First-principles data

LiMg2Ga3 [P-3m1] | r2SCAN meta-GGA | average volume per atom 18.3 Å3/atom
H3AsO3 [No. 148] | r2SCAN meta-GGA | ρ 2.68 g cm⁻³ | energy relative to competing phases 42 meV per atom | cohesive energy 3.71 eV/atom
NiIrZn2 [No. 225] | phonons alone in PBEsol, at 300 K | 300 K mean free path of conduction electrons 29.8 nm
rock-salt LuS [No. 225] | PBEsol with the coupling to phonons | linear specific heat coefficient 3.26 mJ/(mol K²)